{"formula": "orthorhombic B₃N₂P", "sg": "No. 44", "case": "+3.6% (100) biaxial strain, out-of-plane dimension fixed", "xc": "MACE-MPA-0 (machine-learned potential)", "lowest optical phonon at the zone centre (negative if imaginary) [cm⁻¹]": 305.6}
{"formula": "rhombohedral Al₄As₃GaN₂", "sg": "No. 160", "xc": "r²SCAN", "lowest optical phonon at the zone centre (negative if imaginary) [cm⁻¹]": 51.99}
{"formula": "CdZn4Te5", "sg": "P3m1", "case": "-1% biaxial strain in the (0001) plane", "xc": "r²SCAN", "lowest optical phonon at the zone centre (negative if imaginary) [cm⁻¹]": 15.46, "mean electronic relative permittivity": 7.641, "long-wavelength refractive index (mean over directions)": 2.764}
{"formula": "monoclinic ordered Sc₀.₅In₀.₅WN₃", "sg": "No. 6", "case": "biaxial ε_∥ = -3%, (100) plane", "xc": "GGA-PBEsol", "lowest optical phonon at the zone centre (negative if imaginary) [cm⁻¹]": 52.35}